formula & space group & method & calculated band gap [eV] \\
\hline
Rb2PbCoO4 & I-4 & hybrid DFT (HSE06) & 1.15 \\